DFT results

At the DFT (PBEsol) level, a neutral Sn-on-Si antisite (site 4 of 4) in Si4GeSn3 [R3m] (32-atom cell) shows an average outward breathing displacement of the defect's nearest neighbours of 0.137 Å and a maximum change in position of a host atom of 0.197 Å.
According to DFT (PBEsol), a neutral vacancy on the P sublattice (next to 1 Al and 3 In) in Al2In2P3As [No. 8] (under +0.5% of biaxial strain in the (001) plane (on the ordered crystal's own axes), 48-atom cell) has an average outward breathing displacement of the defect's nearest neighbours of -0.216 Å and a maximum change in position of a host atom of 0.592 Å.
At the DFT (r2SCAN) level, a neutral vacancy on the Ti sublattice in Ti2ZrN3 [No. 164] (24-atom cell) shows an average outward breathing displacement of the defect's nearest neighbours of 0.097 Å and a maximum change in position of a host atom of 0.110 Å.
At the DFT (PBEsol) level, a neutral vacancy on the Nb sublattice in NbTaN [No. 156] (27-atom cell) shows an average outward breathing displacement of the defect's nearest neighbours of 0.028 Å and a maximum change in position of a host atom of 0.041 Å.
At the DFT (PBE) level, a neutral vacancy on the Co sublattice in CoCd3S4 [No. 38] (32-atom cell) shows an average outward breathing displacement of the defect's nearest neighbours of 0.252 Å and a maximum change in position of a host atom of 0.524 Å.
At the PBE+D3(BJ) level, a neutral vacancy on the Te sublattice in ordered HfSe1.5Te0.5 [No. 156] (24-atom cell) shows an average outward breathing displacement of the defect's nearest neighbours of -0.002 Å and a maximum change in position of a host atom of 0.037 Å.
According to DFT (PBE), a neutral vacancy on the Zr sublattice in ZrHf2C2N [No. 156] (under +2.4% of biaxial strain in the (0001) plane, 24-atom cell) has an average outward breathing displacement of the defect's nearest neighbours of 0.109 Å and a maximum change in position of a host atom of 0.137 Å.
At the DFT (PBEsol) level, a neutral vacancy on the Fe sublattice (site 1 of 2) in Fe4ScLuO8 [No. 12] (28-atom cell) (remark: not the ground state) shows an average outward breathing displacement of the defect's nearest neighbours of 0.224 Å and a maximum change in position of a host atom of 0.391 Å.
According to DFT (r2SCAN), a neutral vacancy on the O sublattice (next to 2 Hf and 1 Zr) in TiZrHf2O8 [No. 65] (24-atom cell) has an average outward breathing displacement of the defect's nearest neighbours of -0.008 Å and a maximum change in position of a host atom of 0.036 Å.
At the DFT (PBE) level, a neutral vacancy on the Zn sublattice (site 1 of 2) in InZn2AgSe4 [No. 1] (32-atom cell) shows an average outward breathing displacement of the defect's nearest neighbours of -0.103 Å and a maximum change in position of a host atom of 0.376 Å.
According to DFT (PBEsol), a neutral vacancy on the Tl sublattice in TlTi3C [No. 221] (35-atom cell) has an average outward breathing displacement of the defect's nearest neighbours of -0.032 Å and a maximum change in position of a host atom of 0.035 Å.
At the DFT (PBEsol) level, a neutral Ge-on-Hf antisite defect in HfGeO4 [No. 65] (under -0.8% of biaxial strain in the (010) plane (on the ordered crystal's own axes), 24-atom cell) shows an average outward breathing displacement of the defect's nearest neighbours of -0.106 Å and a maximum change in position of a host atom of 0.143 Å.
At the DFT (PBEsol) level, a neutral Si vacancy (site 1 of 5) in Si5GeN8 [Pm] (28-atom cell) shows an average outward breathing displacement of the defect's nearest neighbours of 0.074 Å and a maximum change in position of a host atom of 0.163 Å.
At the DFT (PBEsol) level, a neutral Al-on-Ga antisite defect (site 1 of 5) in AlGa5N6 [No. 8] (36-atom cell) shows an average outward breathing displacement of the defect's nearest neighbours of -0.048 Å and a maximum change in position of a host atom of 0.051 Å.
According to DFT (r2SCAN), a neutral Ge-on-Si antisite defect (next to 1 Ge, 6 Pt and 1 Si) in ordered PtGe0.375Si0.625 [No. 8] (32-atom cell) has an average outward breathing displacement of the defect's nearest neighbours of 0.048 Å and a maximum change in position of a host atom of 0.104 Å.
According to DFT (PBEsol), a neutral vacancy on the Si sublattice (site 4 of 5) in GeSi5 [No. 156] (24-atom cell) has an average outward breathing displacement of the defect's nearest neighbours of -0.219 Å and a maximum change in position of a host atom of 0.513 Å.
At the DFT (r2SCAN) level, a neutral Hg-on-Ga antisite defect (site 1 of 2) in defect chalcopyrite Ga2HgSe4 (35-atom cell) shows an average outward breathing displacement of the defect's nearest neighbours of 0.218 Å and a maximum change in position of a host atom of 0.235 Å.
At the DFT (PBEsol) level, a neutral vacancy on the Hg sublattice (site 1 of 3) in ZnHg3MgTe5 [No. 44] (30-atom cell) shows an average outward breathing displacement of the defect's nearest neighbours of -0.318 Å and a maximum change in position of a host atom of 0.384 Å.
According to DFT (PBE), a neutral Zn-on-Mg antisite defect (site 1 of 2) in ordered Mg0.4Zn0.6S [No. 8] (30-atom cell) has an average outward breathing displacement of the defect's nearest neighbours of -0.070 Å and a maximum change in position of a host atom of 0.080 Å.
According to DFT (LDA), a neutral Nb-on-Ti antisite defect (site 2 of 2) in VNbTi2O8 [No. 1] (36-atom cell) has an average outward breathing displacement of the defect's nearest neighbours of 0.012 Å and a maximum change in position of a host atom of 0.126 Å.
According to DFT (r2SCAN), a neutral vacancy on the Ta sublattice (site 1 of 3) in Ta5ZrC6 [No. 164] (48-atom cell) has an average outward breathing displacement of the defect's nearest neighbours of 0.069 Å and a maximum change in position of a host atom of 0.094 Å.
According to DFT (LDA), a neutral Ni-on-Si antisite defect (4-fold site) in NiCoSi4 [No. 166] (24-atom cell) has an average outward breathing displacement of the defect's nearest neighbours of 0.064 Å and a maximum change in position of a host atom of 0.076 Å.
According to DFT (PBEsol), a neutral Zn vacancy in CdZnGe2O6 [R3] (40-atom cell) has an average outward breathing displacement of the defect's nearest neighbours of 0.103 Å and a maximum change in position of a host atom of 0.216 Å.
According to DFT (r2SCAN), a neutral vacancy on the Sn sublattice in SnGeSb2Te5 [No. 8] (36-atom cell) has an average outward breathing displacement of the defect's nearest neighbours of 0.012 Å and a maximum change in position of a host atom of 0.444 Å.